Relaxed structures from a DFT study of Rh(EtCp)(chd) adsorbed on Rh(111) precovered with 7.6 O per nm²

They can include metastable forms and reference structures, such as a clean host or a free molecule. Learned potentials proposed many of the starting structures, and made any amorphous part.

A slab (C13H17O12Rh101), relaxed in rev-vdW-DF2 with the first 50 atoms held:
143
Lattice="13.4753 0 0 -6.7377 11.67 0 0 0 27.5" pbc="T T F"
Rh 0 1.556 6
Rh 2.695 1.556 6
Rh 5.39 1.556 6
Rh 8.085 1.556 6
Rh 10.78 1.556 6
Rh -1.347 3.89 6
Rh 1.348 3.89 6
Rh 4.043 3.89 6
Rh 6.738 3.89 6
Rh 9.433 3.89 6
Rh -2.695 6.224 6
Rh 0 6.224 6
Rh 2.695 6.224 6
Rh 5.39 6.224 6
Rh 8.085 6.224 6
Rh -4.043 8.558 6
Rh -1.347 8.558 6
Rh 1.348 8.558 6
Rh 4.043 8.558 6
Rh 6.738 8.558 6
Rh -5.39 10.892 6
Rh -2.695 10.892 6
Rh 0 10.892 6
Rh 2.695 10.892 6
Rh 5.39 10.892 6
Rh 1.348 0.778 8.2
Rh 4.043 0.778 8.2
Rh 6.738 0.778 8.2
Rh 9.433 0.778 8.2
Rh 12.128 0.778 8.2
Rh 0 3.112 8.2
Rh 2.695 3.112 8.2
Rh 5.39 3.112 8.2
Rh 8.085 3.112 8.2
Rh 10.78 3.112 8.2
Rh -1.347 5.446 8.2
Rh 1.348 5.446 8.2
Rh 4.043 5.446 8.2
Rh 6.738 5.446 8.2
Rh 9.433 5.446 8.2
Rh -2.695 7.78 8.2
Rh 0 7.78 8.2
Rh 2.695 7.78 8.2
Rh 5.39 7.78 8.2
Rh 8.085 7.78 8.2
Rh -4.043 10.114 8.2
Rh -1.347 10.114 8.2
Rh 1.348 10.114 8.2
Rh 4.043 10.114 8.2
Rh 6.738 10.114 8.2
Rh 4.043 2.339 10.317
Rh 9.434 2.334 10.334
Rh -0.011 4.668 10.336
Rh 8.091 4.677 10.335
Rh 1.345 7 10.337
Rh -2.697 9.332 10.339
Rh 4.055 11.661 10.346
Rh 0.015 0.011 10.374
Rh 2.694 -0.001 10.405
Rh 5.381 0.01 10.379
Rh 8.071 0.005 10.379
Rh 1.358 2.343 10.385
Rh 6.738 2.341 10.41
Rh 12.114 2.325 10.355
Rh -2.697 4.673 10.378
Rh 2.693 4.668 10.419
Rh 5.391 4.668 10.411
Rh -1.344 7.001 10.386
Rh 4.037 6.981 10.391
Rh 6.736 7.016 10.367
Rh 9.422 7.002 10.388
Rh 0.001 9.327 10.373
Rh 2.698 9.343 10.37
Rh 5.377 9.333 10.355
Rh 8.083 9.33 10.389
Rh 0.002 10.889 12.542
Rh 5.394 10.925 12.549
Rh 10.781 1.506 12.578
Rh -0.017 1.572 12.561
Rh 2.723 1.576 12.589
Rh 5.373 1.569 12.588
Rh -1.43 3.855 12.598
Rh 4.04 3.861 12.592
Rh 9.485 3.897 12.595
Rh -2.686 6.141 12.568
Rh -0.014 6.213 12.591
Rh 8.084 6.247 12.592
Rh 1.351 8.592 12.557
Rh 3.997 8.615 12.64
Rh 2.711 10.896 12.552
Rh -5.399 10.982 12.65
Rh 8.058 1.499 12.692
Rh 1.305 3.872 12.677
Rh 6.77 3.893 12.66
Rh 2.7 6.195 12.703
Rh 5.353 6.181 12.664
Rh -4.059 8.511 12.679
Rh -1.264 8.501 12.699
Rh 6.752 8.595 12.658
Rh -2.66 10.882 12.674
O 5.363 7.794 13.835
O 9.509 0.7 13.871
O 4.05 2.334 13.879
O -0.129 3.051 13.867
O 8.179 3.124 13.852
O 1.263 5.463 13.877
O 6.789 5.478 13.873
O -2.67 7.623 13.863
O 2.6 7.86 13.866
O -4.063 10.149 13.852
O -1.222 10.152 13.884
O 6.658 10.231 13.865
H 8.03 7.703 15.008
H -2.717 5.012 15.205
H -0.373 5.648 15.809
H 8.254 4.275 15.881
C 8.052 8.069 16.036
H -3.275 8.518 16.038
H -1.974 3.802 16.236
C -2.344 4.847 16.234
C -1.188 5.798 16.531
H -1.513 6.847 16.461
H 6.054 7.437 16.497
C -4.195 8.515 16.624
C 8.616 4.58 16.861
C 6.935 7.945 16.898
C 9.973 4.925 17.176
H -0.772 5.632 17.536
Rh 8.623 6.708 17.569
H 6.176 9.809 17.584
C 7.824 4.714 18.044
C -4.233 8.754 18.023
C 6.706 8.938 18.012
H 6.758 4.513 18.12
H -3.278 8.906 18.532
C 9.998 5.296 18.567
H -5.335 10.481 18.624
C 8.03 9.382 18.678
H 6.024 8.504 18.758
C 8.687 5.12 19.116
H -2.599 5.614 19.122
H 8.027 9.129 19.749
H 8.395 5.288 20.149

A slab (C13H17O12Rh101), relaxed in rev-vdW-DF2 with the first 50 atoms held:
143
Lattice="13.4753 0 0 -6.7377 11.67 0 0 0 27.5" pbc="T T F"
Rh 0 1.556 6
Rh 2.695 1.556 6
Rh 5.39 1.556 6
Rh 8.085 1.556 6
Rh 10.78 1.556 6
Rh -1.347 3.89 6
Rh 1.348 3.89 6
Rh 4.043 3.89 6
Rh 6.738 3.89 6
Rh 9.433 3.89 6
Rh -2.695 6.224 6
Rh 0 6.224 6
Rh 2.695 6.224 6
Rh 5.39 6.224 6
Rh 8.085 6.224 6
Rh -4.043 8.558 6
Rh -1.347 8.558 6
Rh 1.348 8.558 6
Rh 4.043 8.558 6
Rh 6.738 8.558 6
Rh -5.39 10.892 6
Rh -2.695 10.892 6
Rh 0 10.892 6
Rh 2.695 10.892 6
Rh 5.39 10.892 6
Rh 1.348 0.778 8.2
Rh 4.043 0.778 8.2
Rh 6.738 0.778 8.2
Rh 9.433 0.778 8.2
Rh 12.128 0.778 8.2
Rh 0 3.112 8.2
Rh 2.695 3.112 8.2
Rh 5.39 3.112 8.2
Rh 8.085 3.112 8.2
Rh 10.78 3.112 8.2
Rh -1.347 5.446 8.2
Rh 1.348 5.446 8.2
Rh 4.043 5.446 8.2
Rh 6.738 5.446 8.2
Rh 9.433 5.446 8.2
Rh -2.695 7.78 8.2
Rh 0 7.78 8.2
Rh 2.695 7.78 8.2
Rh 5.39 7.78 8.2
Rh 8.085 7.78 8.2
Rh -4.043 10.114 8.2
Rh -1.347 10.114 8.2
Rh 1.348 10.114 8.2
Rh 4.043 10.114 8.2
Rh 6.738 10.114 8.2
Rh 1.351 2.334 10.312
Rh 6.737 2.336 10.35
Rh -1.34 7.004 10.333
Rh 2.687 9.335 10.332
Rh 1.358 11.656 10.343
Rh 2.688 0.002 10.402
Rh 5.372 0.002 10.383
Rh 10.791 0.013 10.375
Rh 13.465 0.002 10.369
Rh -1.341 2.345 10.372
Rh 4.04 2.336 10.402
Rh 9.419 2.335 10.375
Rh 0.003 4.654 10.374
Rh 2.701 4.669 10.407
Rh 5.396 4.675 10.353
Rh 8.083 4.67 10.379
Rh 10.768 4.674 10.381
Rh 1.342 6.989 10.382
Rh 4.042 7.016 10.362
Rh 6.733 6.999 10.405
Rh 9.432 6.985 10.381
Rh -5.384 9.328 10.352
Rh -2.707 9.338 10.374
Rh -0.008 9.339 10.371
Rh 5.388 9.325 10.394
Rh -5.389 10.888 12.546
Rh 2.668 1.536 12.584
Rh 5.381 1.513 12.65
Rh 8.096 1.474 12.554
Rh 0.012 1.581 12.583
Rh 10.778 1.577 12.552
Rh 1.353 3.847 12.588
Rh 0.021 6.185 12.563
Rh 5.346 6.273 12.589
Rh -4.032 8.557 12.633
Rh -1.313 8.625 12.572
Rh 1.262 8.56 12.581
Rh 0.021 10.832 12.567
Rh -2.766 10.929 12.633
Rh 2.701 10.921 12.552
Rh 5.384 10.984 12.649
Rh -1.351 3.877 12.659
Rh 4.054 3.891 12.662
Rh 6.757 3.873 12.678
Rh 9.397 3.87 12.682
Rh -2.647 6.247 12.703
Rh 2.621 6.202 12.658
Rh 8.057 6.158 12.665
Rh 6.701 8.54 12.664
Rh 4.02 8.592 12.706
O 6.822 0.672 13.846
O 6.78 10.192 13.841
O 1.36 2.31 13.878
O 10.761 3.017 13.888
O 5.379 3.065 13.884
O -1.224 5.458 13.885
O 4.051 5.494 13.854
O 8.066 7.739 13.868
O 2.543 7.817 13.857
O -2.598 7.898 13.868
O 3.964 10.232 13.867
O 8.081 4.644 13.96
H -2.275 10.336 14.458
C -2.973 11.059 14.999
H -4.531 9.569 15.298
H 0.221 8.569 15.402
H 0.971 0.256 15.451
H 5.413 0.8 15.488
C -4.149 10.531 15.649
C 4.421 0.441 15.761
H 2.363 9.805 15.758
H 0.992 10.904 16.036
C -5.158 11.476 16.256
H -2.068 7.449 16.436
C 0.561 8.802 16.429
C 1.503 10.003 16.411
H 1.958 1.906 16.742
H 1.114 7.899 16.752
Rh -2.407 10.321 16.906
H -5.859 10.897 16.874
C 3.775 0.816 16.962
C 2.274 0.902 17.083
C -1.865 8.202 17.197
C -0.638 8.958 17.31
H 1.895 10.224 17.416
H 4.353 1.448 17.642
H 1.989 0.831 18.144
C -2.753 8.601 18.244
H -3.746 8.2 18.429
C -0.812 9.866 18.396
H -0.086 10.601 18.733
C -2.114 9.651 18.974
H -2.528 10.178 19.83

A slab (C13H17O12Rh101, net moment 0.4 μB), relaxed in rev-vdW-DF2 with the first 50 atoms held:
143
Lattice="13.4753 0 0 -6.7377 11.67 0 0 0 27.5" pbc="T T F"
Rh 0 1.556 6
Rh 2.695 1.556 6
Rh 5.39 1.556 6
Rh 8.085 1.556 6
Rh 10.78 1.556 6
Rh -1.347 3.89 6
Rh 1.348 3.89 6
Rh 4.043 3.89 6
Rh 6.738 3.89 6
Rh 9.433 3.89 6
Rh -2.695 6.224 6
Rh 0 6.224 6
Rh 2.695 6.224 6
Rh 5.39 6.224 6
Rh 8.085 6.224 6
Rh -4.043 8.558 6
Rh -1.347 8.558 6
Rh 1.348 8.558 6
Rh 4.043 8.558 6
Rh 6.738 8.558 6
Rh -5.39 10.892 6
Rh -2.695 10.892 6
Rh 0 10.892 6
Rh 2.695 10.892 6
Rh 5.39 10.892 6
Rh 1.348 0.778 8.2
Rh 4.043 0.778 8.2
Rh 6.738 0.778 8.2
Rh 9.433 0.778 8.2
Rh 12.128 0.778 8.2
Rh 0 3.112 8.2
Rh 2.695 3.112 8.2
Rh 5.39 3.112 8.2
Rh 8.085 3.112 8.2
Rh 10.78 3.112 8.2
Rh -1.347 5.446 8.2
Rh 1.348 5.446 8.2
Rh 4.043 5.446 8.2
Rh 6.738 5.446 8.2
Rh 9.433 5.446 8.2
Rh -2.695 7.78 8.2
Rh 0 7.78 8.2
Rh 2.695 7.78 8.2
Rh 5.39 7.78 8.2
Rh 8.085 7.78 8.2
Rh -4.043 10.114 8.2
Rh -1.347 10.114 8.2
Rh 1.348 10.114 8.2
Rh 4.043 10.114 8.2
Rh 6.738 10.114 8.2
Rh 4.044 2.339 10.317
Rh 9.434 2.334 10.334
Rh -0.011 4.668 10.336
Rh 8.091 4.677 10.334
Rh 1.345 6.999 10.338
Rh -2.697 9.332 10.339
Rh 4.055 11.661 10.346
Rh 0.015 0.011 10.374
Rh 2.694 -0.001 10.405
Rh 5.381 0.01 10.379
Rh 8.071 0.005 10.379
Rh 1.358 2.343 10.385
Rh 6.738 2.341 10.41
Rh 12.114 2.325 10.355
Rh -2.697 4.673 10.379
Rh 2.693 4.668 10.419
Rh 5.391 4.668 10.411
Rh -1.344 7.001 10.386
Rh 4.037 6.98 10.391
Rh 6.736 7.016 10.367
Rh 9.421 7.002 10.388
Rh 0.001 9.327 10.373
Rh 2.698 9.343 10.37
Rh 5.377 9.332 10.356
Rh 8.083 9.33 10.389
Rh 0.002 10.889 12.542
Rh 5.394 10.925 12.55
Rh 10.781 1.505 12.578
Rh -0.017 1.571 12.561
Rh 2.723 1.576 12.589
Rh 5.373 1.569 12.587
Rh -1.43 3.855 12.599
Rh 4.039 3.86 12.592
Rh 9.485 3.897 12.595
Rh -2.687 6.142 12.568
Rh -0.015 6.213 12.591
Rh 8.084 6.246 12.59
Rh 1.35 8.592 12.557
Rh 3.996 8.615 12.64
Rh 2.712 10.896 12.552
Rh -5.4 10.982 12.649
Rh 8.058 1.499 12.691
Rh 1.305 3.872 12.677
Rh 6.769 3.893 12.66
Rh 2.699 6.195 12.703
Rh 5.352 6.181 12.664
Rh -4.059 8.512 12.677
Rh -1.265 8.501 12.699
Rh 6.752 8.595 12.658
Rh -2.66 10.882 12.674
O 5.362 7.795 13.834
O 9.509 0.7 13.871
O 4.05 2.334 13.879
O -0.128 3.051 13.867
O 8.178 3.124 13.851
O 1.261 5.463 13.878
O 6.788 5.477 13.873
O -2.672 7.625 13.863
O 2.6 7.86 13.866
O -4.063 10.149 13.851
O -1.223 10.152 13.884
O 6.659 10.231 13.866
H 8.128 7.582 14.968
H -2.404 5.172 15.236
H 8.621 4.204 15.821
H -0.155 6.02 15.916
C 8.083 7.949 15.997
H -3.292 8.578 16.066
H -1.582 4.027 16.281
C -2.05 5.03 16.275
H 6.133 7.145 16.391
H -1.423 7.098 16.547
C -1 6.085 16.616
C -4.227 8.498 16.622
C 8.926 4.529 16.815
C 6.952 7.727 16.82
C 10.235 4.989 17.18
Rh 8.717 6.638 17.547
H 6.019 9.521 17.473
H -0.599 5.945 17.631
C 6.603 8.696 17.924
H 7.041 4.278 18.009
C 8.086 4.575 17.972
C -4.331 8.73 18.019
C 10.181 5.339 18.575
H 5.932 8.207 18.645
H -3.409 8.963 18.559
C 7.862 9.247 18.635
H -5.597 10.352 18.588
C 8.874 5.04 19.076
H -2.465 5.725 19.162
H 7.845 8.989 19.704
H 8.535 5.166 20.101

A slab (C13H17O12Rh101), relaxed in rev-vdW-DF2 with the first 50 atoms held:
143
Lattice="13.4753 0 0 -6.7377 11.67 0 0 0 27.5" pbc="T T F"
Rh 0 1.556 6
Rh 2.695 1.556 6
Rh 5.39 1.556 6
Rh 8.085 1.556 6
Rh 10.78 1.556 6
Rh -1.347 3.89 6
Rh 1.348 3.89 6
Rh 4.043 3.89 6
Rh 6.738 3.89 6
Rh 9.433 3.89 6
Rh -2.695 6.224 6
Rh 0 6.224 6
Rh 2.695 6.224 6
Rh 5.39 6.224 6
Rh 8.085 6.224 6
Rh -4.043 8.558 6
Rh -1.347 8.558 6
Rh 1.348 8.558 6
Rh 4.043 8.558 6
Rh 6.738 8.558 6
Rh -5.39 10.892 6
Rh -2.695 10.892 6
Rh 0 10.892 6
Rh 2.695 10.892 6
Rh 5.39 10.892 6
Rh 1.348 0.778 8.2
Rh 4.043 0.778 8.2
Rh 6.738 0.778 8.2
Rh 9.433 0.778 8.2
Rh 12.128 0.778 8.2
Rh 0 3.112 8.2
Rh 2.695 3.112 8.2
Rh 5.39 3.112 8.2
Rh 8.085 3.112 8.2
Rh 10.78 3.112 8.2
Rh -1.347 5.446 8.2
Rh 1.348 5.446 8.2
Rh 4.043 5.446 8.2
Rh 6.738 5.446 8.2
Rh 9.433 5.446 8.2
Rh -2.695 7.78 8.2
Rh 0 7.78 8.2
Rh 2.695 7.78 8.2
Rh 5.39 7.78 8.2
Rh 8.085 7.78 8.2
Rh -4.043 10.114 8.2
Rh -1.347 10.114 8.2
Rh 1.348 10.114 8.2
Rh 4.043 10.114 8.2
Rh 6.738 10.114 8.2
Rh 4.046 2.333 10.312
Rh 9.437 2.336 10.331
Rh 8.089 4.679 10.335
Rh 5.38 9.338 10.336
Rh 0.006 0.011 10.378
Rh 2.689 0.001 10.377
Rh 5.385 0.002 10.391
Rh 8.074 0.012 10.37
Rh 1.356 2.342 10.373
Rh 6.738 2.34 10.414
Rh 12.115 2.33 10.354
Rh -2.696 4.672 10.381
Rh -0.007 4.679 10.36
Rh 2.699 4.655 10.375
Rh 5.397 4.668 10.41
Rh -1.344 6.987 10.365
Rh 1.355 7.016 10.364
Rh 4.033 6.988 10.382
Rh 6.734 7.018 10.366
Rh 9.42 7.005 10.389
Rh -2.689 9.327 10.358
Rh -0.013 9.338 10.363
Rh 2.689 9.34 10.396
Rh 8.082 9.33 10.391
Rh 4.043 11.651 10.371
Rh 10.81 1.526 12.547
Rh 5.388 1.509 12.593
Rh 0.001 1.581 12.554
Rh 2.712 1.575 12.586
Rh 4.056 3.83 12.583
Rh -1.417 3.879 12.601
Rh 9.485 3.909 12.595
Rh -2.72 6.132 12.592
Rh 2.714 6.18 12.573
Rh 8.061 6.26 12.587
Rh 3.997 8.537 12.576
Rh -2.65 10.872 12.572
Rh -0.054 10.925 12.612
Rh 5.403 10.929 12.563
Rh 8.089 1.564 12.691
Rh 1.337 3.864 12.657
Rh 6.762 3.9 12.66
Rh 0.008 6.186 12.679
Rh 5.319 6.196 12.668
Rh -4.097 8.53 12.659
Rh -1.378 8.534 12.672
Rh 1.379 8.574 12.656
Rh 6.713 8.59 12.694
Rh 2.763 10.866 12.658
Rh -5.378 10.98 12.656
O -3.967 10.185 13.849
O 1.281 10.182 13.84
O 9.555 0.796 13.858
O 4.072 2.302 13.865
O -0.118 3.061 13.863
O 8.176 3.165 13.868
O 1.458 5.436 13.876
O 6.76 5.497 13.865
O -2.76 7.631 13.858
O 0.009 7.78 13.855
O 5.262 7.806 13.876
O 6.672 10.228 13.874
H 8.084 7.733 15.012
H -2.788 4.973 15.22
H -0.419 5.48 15.839
H 8.157 4.295 15.882
C 8.097 8.092 16.043
H -3.218 8.472 16.086
H -2.11 3.707 16.228
C -2.427 4.768 16.246
H -1.496 6.72 16.515
H 6.073 7.517 16.465
C -1.226 5.655 16.564
C -4.148 8.499 16.655
C 8.524 4.585 16.865
C 6.961 7.997 16.885
C 9.891 4.884 17.186
H -0.821 5.445 17.566
Rh 8.598 6.709 17.579
H 6.238 9.876 17.57
C 7.733 4.742 18.046
C 6.74 8.989 18.001
H 6.661 4.576 18.117
C -4.206 8.733 18.055
C 9.923 5.248 18.578
H -3.256 8.854 18.583
H -5.269 10.491 18.637
H 6.036 8.567 18.733
C -5.411 9.395 18.69
C 8.605 5.116 19.121
H -2.665 5.535 19.136
H 8.036 9.143 19.76
H 8.315 5.29 20.154

A slab (C13H17O12Rh101), relaxed in rev-vdW-DF2 with the first 50 atoms held:
143
Lattice="13.4753 0 0 -6.7377 11.67 0 0 0 27.5" pbc="T T F"
Rh 0 1.556 6
Rh 2.695 1.556 6
Rh 5.39 1.556 6
Rh 8.085 1.556 6
Rh 10.78 1.556 6
Rh -1.347 3.89 6
Rh 1.348 3.89 6
Rh 4.043 3.89 6
Rh 6.738 3.89 6
Rh 9.433 3.89 6
Rh -2.695 6.224 6
Rh 0 6.224 6
Rh 2.695 6.224 6
Rh 5.39 6.224 6
Rh 8.085 6.224 6
Rh -4.043 8.558 6
Rh -1.347 8.558 6
Rh 1.348 8.558 6
Rh 4.043 8.558 6
Rh 6.738 8.558 6
Rh -5.39 10.892 6
Rh -2.695 10.892 6
Rh 0 10.892 6
Rh 2.695 10.892 6
Rh 5.39 10.892 6
Rh 1.348 0.778 8.2
Rh 4.043 0.778 8.2
Rh 6.738 0.778 8.2
Rh 9.433 0.778 8.2
Rh 12.128 0.778 8.2
Rh 0 3.112 8.2
Rh 2.695 3.112 8.2
Rh 5.39 3.112 8.2
Rh 8.085 3.112 8.2
Rh 10.78 3.112 8.2
Rh -1.347 5.446 8.2
Rh 1.348 5.446 8.2
Rh 4.043 5.446 8.2
Rh 6.738 5.446 8.2
Rh 9.433 5.446 8.2
Rh -2.695 7.78 8.2
Rh 0 7.78 8.2
Rh 2.695 7.78 8.2
Rh 5.39 7.78 8.2
Rh 8.085 7.78 8.2
Rh -4.043 10.114 8.2
Rh -1.347 10.114 8.2
Rh 1.348 10.114 8.2
Rh 4.043 10.114 8.2
Rh 6.738 10.114 8.2
Rh 4.047 2.333 10.312
Rh 9.436 2.338 10.332
Rh 8.09 4.68 10.339
Rh 5.381 9.338 10.331
Rh 0.008 0.012 10.372
Rh 2.689 0 10.376
Rh 5.385 0.001 10.393
Rh 8.073 0.012 10.368
Rh 1.356 2.343 10.373
Rh 6.738 2.34 10.415
Rh 12.115 2.33 10.355
Rh -2.695 4.672 10.383
Rh -0.008 4.679 10.362
Rh 2.7 4.654 10.373
Rh 5.397 4.668 10.409
Rh -1.345 6.987 10.368
Rh 1.354 7.016 10.365
Rh 4.032 6.986 10.377
Rh 6.735 7.017 10.366
Rh 9.421 7.005 10.393
Rh -2.689 9.326 10.361
Rh -0.014 9.338 10.363
Rh 2.687 9.341 10.393
Rh 8.082 9.329 10.39
Rh 4.043 11.652 10.368
Rh 10.81 1.528 12.546
Rh 5.399 10.931 12.547
Rh 5.387 1.508 12.594
Rh 0.002 1.58 12.553
Rh 2.712 1.574 12.586
Rh 4.057 3.829 12.582
Rh -1.417 3.88 12.608
Rh 9.485 3.91 12.604
Rh -2.72 6.131 12.6
Rh 2.715 6.181 12.57
Rh 8.059 6.26 12.595
Rh 3.999 8.536 12.559
Rh -2.652 10.871 12.575
Rh -0.054 10.924 12.614
Rh 2.759 10.866 12.648
Rh -5.375 10.982 12.646
Rh 8.087 1.566 12.693
Rh 1.339 3.865 12.658
Rh 6.764 3.897 12.664
Rh 0.009 6.185 12.686
Rh 5.317 6.193 12.663
Rh -4.102 8.529 12.677
Rh -1.381 8.532 12.678
Rh 1.377 8.574 12.655
Rh 6.715 8.588 12.687
O 1.285 10.182 13.844
O 9.555 0.793 13.857
O 4.07 2.301 13.866
O -0.113 3.057 13.86
O 8.177 3.165 13.869
O 1.464 5.438 13.879
O 6.755 5.497 13.864
O -2.764 7.63 13.857
O 0.012 7.781 13.856
O 5.266 7.805 13.867
O -3.974 10.188 13.855
O 6.671 10.232 13.861
H 4.351 10.021 15.097
H 3.236 7.826 15.589
H 7.383 8.962 15.639
H -5.067 11.13 16.012
H 6.52 6.459 16.144
C 3.918 9.866 16.089
H 2.633 11.545 16.308
C 3.325 8.602 16.352
H 6.746 11.619 16.395
C 7.147 8.56 16.621
H 11.039 0.192 16.758
C 3.503 11.108 16.836
C -5.711 11.54 16.803
C 6.69 7.232 16.891
H 1.384 0.884 17.032
Rh 5.124 8.727 17.505
C 3.038 8.323 17.728
C 7.263 9.277 17.861
H 2.714 7.328 18.039
C -5.681 10.663 18.056
C 6.474 7.123 18.3
C 3.17 10.808 18.315
H -4.635 10.574 18.41
H 2.119 11.074 18.537
C 3.375 9.347 18.656
H 6.112 6.243 18.826
C 6.793 8.388 18.892
H -6.233 11.143 18.881
H 3.788 11.427 18.983
H 3.343 9.091 19.718
H 6.741 8.628 19.952

A slab (C13H17O12Rh101), relaxed in rev-vdW-DF2 with the first 50 atoms held:
143
Lattice="13.4753 0 0 -6.7377 11.67 0 0 0 27.5" pbc="T T F"
Rh 0 1.556 6
Rh 2.695 1.556 6
Rh 5.39 1.556 6
Rh 8.085 1.556 6
Rh 10.78 1.556 6
Rh -1.348 3.89 6
Rh 1.348 3.89 6
Rh 4.043 3.89 6
Rh 6.738 3.89 6
Rh 9.433 3.89 6
Rh -2.695 6.224 6
Rh 0 6.224 6
Rh 2.695 6.224 6
Rh 5.39 6.224 6
Rh 8.085 6.224 6
Rh -4.043 8.558 6
Rh -1.348 8.558 6
Rh 1.348 8.558 6
Rh 4.043 8.558 6
Rh 6.738 8.558 6
Rh -5.39 10.892 6
Rh -2.695 10.892 6
Rh 0 10.892 6
Rh 2.695 10.892 6
Rh 5.39 10.892 6
Rh 1.348 0.778 8.2
Rh 4.043 0.778 8.2
Rh 6.738 0.778 8.2
Rh 9.433 0.778 8.2
Rh 12.128 0.778 8.2
Rh 0 3.112 8.2
Rh 2.695 3.112 8.2
Rh 5.39 3.112 8.2
Rh 8.085 3.112 8.2
Rh 10.78 3.112 8.2
Rh -1.348 5.446 8.2
Rh 1.348 5.446 8.2
Rh 4.043 5.446 8.2
Rh 6.738 5.446 8.2
Rh 9.433 5.446 8.2
Rh -2.695 7.78 8.2
Rh 0 7.78 8.2
Rh 2.695 7.78 8.2
Rh 5.39 7.78 8.2
Rh 8.085 7.78 8.2
Rh -4.043 10.114 8.2
Rh -1.348 10.114 8.2
Rh 1.348 10.114 8.2
Rh 4.043 10.114 8.2
Rh 6.738 10.114 8.2
Rh 4.047 2.333 10.312
Rh 9.436 2.338 10.332
Rh 8.09 4.679 10.338
Rh 5.381 9.338 10.33
Rh 0.008 0.012 10.372
Rh 2.689 0 10.375
Rh 5.385 0.001 10.393
Rh 8.073 0.012 10.368
Rh 1.356 2.343 10.372
Rh 6.738 2.34 10.415
Rh 12.115 2.33 10.355
Rh -2.695 4.672 10.383
Rh -0.007 4.679 10.362
Rh 2.7 4.654 10.373
Rh 5.397 4.668 10.408
Rh -1.344 6.986 10.367
Rh 1.354 7.015 10.364
Rh 4.033 6.986 10.377
Rh 6.735 7.017 10.365
Rh 9.421 7.005 10.393
Rh -2.689 9.326 10.361
Rh -0.014 9.338 10.362
Rh 2.688 9.341 10.392
Rh 8.082 9.33 10.389
Rh 4.043 11.652 10.368
Rh 10.81 1.527 12.546
Rh 5.399 10.93 12.549
Rh 5.387 1.507 12.594
Rh 0.002 1.58 12.552
Rh 2.713 1.574 12.586
Rh 4.058 3.829 12.582
Rh -1.417 3.88 12.608
Rh 9.486 3.91 12.604
Rh -2.72 6.131 12.6
Rh 2.715 6.181 12.569
Rh 8.06 6.26 12.594
Rh 4 8.537 12.557
Rh -2.653 10.87 12.575
Rh -0.054 10.924 12.614
Rh 2.759 10.866 12.648
Rh -5.375 10.982 12.646
Rh 8.088 1.565 12.694
Rh 1.34 3.865 12.657
Rh 6.764 3.896 12.664
Rh 0.01 6.185 12.686
Rh 5.318 6.192 12.661
Rh -4.102 8.529 12.677
Rh -1.381 8.532 12.677
Rh 1.378 8.573 12.654
Rh 6.716 8.588 12.685
O 1.284 10.182 13.843
O 9.556 0.792 13.858
O 4.071 2.301 13.866
O -0.112 3.057 13.859
O 8.178 3.165 13.869
O 1.464 5.438 13.879
O 6.755 5.497 13.863
O -2.764 7.63 13.856
O 0.012 7.781 13.856
O 5.268 7.804 13.863
O -3.974 10.188 13.856
O 6.67 10.231 13.861
H 4.278 9.966 15.113
H 3.25 7.71 15.52
H 7.324 8.951 15.647
H -5.215 11.153 16.033
H 6.532 6.421 16.13
C 3.834 9.763 16.091
C 3.292 8.467 16.305
H 2.452 11.359 16.333
H 6.588 11.59 16.432
C 7.094 8.537 16.625
H 10.832 0.092 16.812
C -5.864 11.536 16.833
C 6.676 7.194 16.883
C 3.34 10.962 16.861
H 1.204 0.887 17.07
Rh 5.06 8.634 17.495
C 2.989 8.136 17.666
H 2.703 7.12 17.941
C 7.181 9.249 17.87
C -5.801 10.647 18.076
C 6.455 7.069 18.29
C 3.007 10.606 18.328
H -4.752 10.585 18.423
H 1.945 10.825 18.549
C 3.266 9.145 18.63
H 6.116 6.175 18.808
C 6.732 8.339 18.893
H -6.362 11.103 18.91
H 3.596 11.228 19.02
H 3.224 8.855 19.684
H 6.665 8.57 19.954
